Calculated properties

GeSiO4 in C2
functional: LAK
remark: doubtful: it includes the strain energy of another functional's geometry
E_form: -2.40 eV/atom

MgTe, (001) film, about 12 Å thick, with Se for the outermost Te
functional: GGA-PBEsol
calculated band gap Eg: 1.03 eV

GaAlSb2 in R3m, neutral Ga vacancy, 28-atom cell, from the pure elements
functional: MACE-MPA-0 (machine-learned potential)
E_form: 1.59 eV

CdIn2Se2S2 in C2
functional: HSE
calculated band gap Eg: 2.14 eV
experiment: CdIn2Se2S2 (phase not stated): band gap = 1.95 eV (298 K)

CrTaSe4 in P-6m2, point defect Zr_Ta, substitution level 1/4
functional: rev-vdW-DF2
remark: doubtful
lattice parameter a: 3.363 Å
c: 12.75 Å
average distance from the dopant site to its 6 nearest neighbors: 2.649 Å
volumetric strain based on volume per atom: 1.760 %

ordered Sn0.5Ge0.25Si0.25 in P3m1, neutral point defect V_Sn (next to 1 Ge and 3 Sn), 36-atom cell, μi = μi(pure element)
functional: MACE-MPA-0 (machine-learned potential)
E_form: 0.28 eV

Tl2WCl6 in Fm-3m, neutral point defect W_Tl, 36-atom supercell
functional: DFT-LDA
electronic density of states near the Fermi level (within about 0.4 eV): 0.695 states/eV per atom

ordered Ge1.5Si1.5N4 in Pm, point defect Al_Si (site 3 of 3), substitution level 1/6
functional: revPBE+D3(BJ)
remark: doubtful: the moment doesn't fit the electron count, so bands are partly filled on this k-mesh
total spin moment ms of the cell: 0.551 μ_B
maximum spin magnetic moment on a single atom: 0.232 μ_B

(10-10)-oriented ordered Cs0.75Rb0.25Br0.5I0.5 surface in R-3m, 4.5 Å thick
functional: GGA-PBE
VBM depth below vacuum: 2.93 eV

(11-20)-oriented Zr2CN surface in R-3m, 9.8 Å thick
functional: GGA-PBEsol
calculated band gap Eg: 0.00 eV

Pt2Si3 in P63/mmc, neutral Pt-on-Si antisite (6-fold site), 30-atom cell, Si-rich
functional: GGA-PBE
remark: doubtful: it includes the strain energy of another functional's geometry
E_form: 1.34 eV

(1 1 0)-oriented CsCl-type RuSi surface, 12.3 Å thick
functional: DFT-LDA
electronic density of states near the Fermi level (within about 0.2 eV): 0.301 states/eV per atom

NaYbS2 in R-3m, (11-20) surface, 3.9 Å film
functional: GGA-PBE
remark: 4f levels left out
CBM depth below vacuum: 2.73 eV

ordered MoS1.25Se0.75 in P3m1, neutral point defect V_S (site 4 of 5), 36-atom supercell
functional: PBE+D3(BJ)
mean outward relaxation of the nearest neighbours around the defect: 0.001 Å
max. displacement of host atoms: 0.076 Å

VCoSi in F-43m, neutral Si-on-V antisite, 24-atom cell, from the pure elements
functional: MACE-MPA-0 (machine-learned potential)
E_form: 0.63 eV

Li4In2GaAs in C2/m
functional: GGA-PBEsol
lattice parameter a: 7.984 Å
b lattice parameter: 4.576 Å
c: 8.025 Å
theoretical density: 4.844 g/cm3
average distance from each atom to its closest neighbor: 2.725 Å
mean separation ⟨d⟩ between gallium and its 14 closest neighbors: 2.991 Å

(1 1 0)-oriented cubic SrF2 surface in Fm-3m, 10.2 Å thick
functional: PET-MAD-S 1.6 (machine-learned potential)
surface energy: 0.67 J/m2
experiment: SrF2 (fluorite, Fm-3m): surface energy = 0.26 J/m² (controlled cleavage)

CdSnMoO6 in P312
functional: GGA-PBE
elastic modulus C13: 58.75 GPa
elastic modulus C33: 107.5 GPa
elastic modulus C44: 22.01 GPa
νH: 0.349
longitudinal sound velocity vl (polycrystalline): 5.040 km s⁻¹
transverse acoustic velocity vT in polycrystalline form: 2.428 km s⁻¹

BaCa5 in C2/m
functional: GGA-PBE
electronic density of states near the Fermi level (within about 0.2 eV): 1.290 states/eV per atom
Voigt–Reuss–Hill shear modulus: 7.30 GPa
polycrystalline Young's modulus (Hill): 18.85 GPa
νH: 0.290
longitudinal sound velocity vl (polycrystalline): 3.462 km s⁻¹
transverse acoustic velocity vT in polycrystalline form: 1.881 km s⁻¹

InGaO3 in R3c
functional: GGA-PBE
calculated band gap Eg: 1.45 eV
experiment: InGaO3 (β-Ga2O3 type, C2/m): band gap = 3.3 eV (approximate)

Hg2Zn4Se5Te in P3m1
functional: GGA-PBEsol
Voigt–Reuss–Hill shear modulus: 19.60 GPa
polycrystalline Young's modulus (Hill): 52.58 GPa
elastic modulus C11: 78.78 GPa
elastic modulus C12: 42.69 GPa
elastic modulus C13: 37.52 GPa

ordered Si0.25Ge0.75O2 in C2
functional: PBE+D3(BJ)
remark: doubtful: it includes the strain energy of another functional's geometry
E_form: -1.91 eV/atom

SnSi3 in Fmm2, (010) surface, 19.2 Å film, hydrogen-capped
functional: GGA-PBE
calculated smallest direct gap: 0.556 eV

CaTe, (110) slab, approximately 9 Å thick, with Mg on the outermost Ca sites
functional: HSE
VBM depth below vacuum: 5.58 eV

ordered Sn0.5Si0.5O2 in Cmmm
functional: GGA-PBE
remark: doubtful: it includes the strain energy of another functional's geometry
E_form: -1.99 eV/atom

FeAsTe3, atomically thin sheet
functional: GGA-PBE
maximum spin magnetic moment on a single atom: 0.743 μ_B

(11-20)-oriented PbSiGe2 surface in P3m1, 8.3 Å thick
functional: PET-OMat-S (machine-learned potential)
surface energy: 0.51 J/m2

LaAlO3 in Imma, neutral point defect V_La, 40-atom supercell
functional: GGA-PBEsol
remark: doubtful: the moment doesn't fit the electron count, so bands are partly filled on this k-mesh
total spin moment ms of the cell: 0.832 μ_B
maximum spin magnetic moment on a single atom: 0.040 μ_B

nevskite (BiSe) in P-3m1, neutral point defect V_Se (site 1 of 3), 36-atom supercell
functional: r2SCAN+D3(BJ)
calculated energy separation between the highest filled and lowest empty states: 0.000 eV

GaAlN2, (11-20) film, about 8 Å thick, with In for the outermost Al
functional: DFT-LDA
CBM depth below vacuum: 4.43 eV

(11-20)-oriented MnNiTe2 surface in R-3m, 3.8 Å thick
functional: DFT-LDA
remark: doubtful
net magnetic moment μ: 0.76 μB per atom

Ir3Co7 in P3m1, point defect Ni_Co (site 6 of 7), doped with 4.76% nickel
functional: GGA-PBEsol
lattice parameter a: 2.599 Å
c: 20.18 Å
average distance from the dopant site to its 12 nearest neighbors: 2.554 Å
volumetric strain based on volume per atom: 0.102 %